When an O atom (bonded to 1 In and 2 Zn; 3.89 Å from the defect) at interstitial H (charge -1; as H on metal; nearest metals Ga at 1.6 Å, Zn at 2.4 Å, Ga at 3.3 Å, Zn at 3.4 Å and Zn at 3.5 Å) in amorphous InGaZnO4 of low density (4.75 g/cm³) is calculated with r2SCAN (remark: such values missed their lab check; a learned potential made the glass; usually not the lowest form at this charge), the electric quadrupole coupling constant C_Q of the O-17 nucleus is 4.49 MHz and the EFG asymmetry parameter η is 0.68.